Computed values

(10-10)-oriented AlTi<sub>2</sub>N MAX phase surface | the study of adsorption in HSE06+D4 (starting from r2SCAN's structures) | HSE06+D4 adsorption energy of chlorine: -2.30 eV
Bi<sub>2</sub>Ge<sub>3</sub>O<sub>9</sub> [P6<sub>3</sub>/m] | HSE06 | computed direct gap E<sub>g</sub>^dir: 4.48 eV
Ca2Co3O8 [P-1], element: O | r2SCAN+U | O vacancy formation energy E<sub>vac</sub> at the surface: 1.02 eV
Ni<sub>2</sub>Pr<sub>2</sub>Li [Cmmm] | r²SCAN | density: 5.85 g/cm3 | formation energy with respect to competing phases: 22 meV atom⁻¹ | N(E<sub>F</sub>): 0.59 per eV per atom
(110)-oriented B2 ZnAu surface [Pm-3m] | r²SCAN | surface energy per unit area: 0.90 J m⁻²
Mn2WSi [Fm-3m], interstitial H | r²SCAN | E<sub>b</sub> of one added H atom: -1.26 eV | lattice volume expansion due to a single hydrogen interstitial: 2.4 Å³ | change in total magnetic moment of the cell on adding one H atom: 0.00 Bohr magnetons
Ga<sub>2</sub>S<sub>3</sub> (gallium(III) sulfide) [P-31m] | HSE06 | computed band-gap energy: 2.18 eV; vs measured: Ga2S3 (Cc): band gap 3.2 eV
BHS [R3m] | r2SCAN+rVV10 | energy barrier for interlayer sliding: 1.05 meV/Å²
(100)-oriented half-Heusler yttrium platinum antimonide surface | r²SCAN (remark: on (100), next to Pt) | DFT-r2SCAN energy of side-by-side H<sub>2</sub> dissociation products: -0.85 eV
LiGeTaWO<sub>8</sub> [P-42<sub>1</sub>m] | r²SCAN | mean atomic volume: 10.8 Å³ per atom
(10-11)-oriented ordered SnTe<sub>0.25</sub>S<sub>0.75</sub> surface [R3] | r2SCAN+rVV10 | surface energy per unit area: 0.27 J m⁻²
(010)-oriented GaMo<sub>4</sub>Ta surface [Cmmm] | r²SCAN | surface energy per unit area: 2.48 J m⁻²
HgCa<sub>2</sub>N [Cmcm] | r2SCAN+rVV10 | formation enthalpy: -0.86 eV/atom
Au<sub>2</sub>SiS<sub>3</sub> [P-1] | r2SCAN+rVV10 | density: 5.79 g/cm3 | formation energy with respect to competing phases: 55 meV atom⁻¹ | atomisation energy per atom: 3.96 eV/atom
Ti<sub>2</sub>Be<sub>4</sub>Sr<sub>9</sub>BaN<sub>12</sub> [P2<sub>1</sub>/m] | r²SCAN | magnetic moment: 0.00 μB/atom
Mo<sub>3</sub>Hf<sub>13</sub>N<sub>16</sub> [Pm-3m] | r²SCAN | formation enthalpy: -1.58 eV/atom
AlRhBr2Cl4 [P-1] | r2SCAN+rVV10 | formation enthalpy: -1.22 eV/atom
Ir<sub>6</sub>MnW [P-6m2] | r2SCAN, from the Fermi surface | mean plasma frequency: 3.72 eV
Sn3Te [P4/mmm] | r2SCAN+rVV10 | bulk modulus: 52 GPa
RbInTeSe [Ima2] | HSE06 | computed direct gap E<sub>g</sub>^dir: 2.61 eV | computed band gap in the presence of spin-orbit coupling: 2.18 eV
Ir<sub>7</sub>Ca<sub>4</sub>Ge<sub>6</sub> [Im-3m], face: (1 0 0) | r²SCAN | surface energy weighted by Wulff facet area fractions: 1.52 J m⁻² | flatness of the equilibrium crystal shape: 1 | equilibrium crystal shape (ECS) elongation: 1 | ECS sphericity: 0.98 | 5 nm particle formation energy: -0.463 eV/atom | proportion of the equilibrium crystal habit covered by {100} faces: 7 %
AlSiTe [R-3m] | r2SCAN+D4 | density: 3.71 g/cm3 | formation energy with respect to competing phases: 2 meV atom⁻¹
Al<sub>7</sub>ScO<sub>12</sub> [Pc] | r²SCAN | G-modulus: 142 GPa | E: 356 GPa
Fe<sub>4</sub>La<sub>3</sub>Si<sub>2</sub>B<sub>2</sub>I [I-4m2], NM calculation | r²SCAN | formation enthalpy: -0.43 eV/atom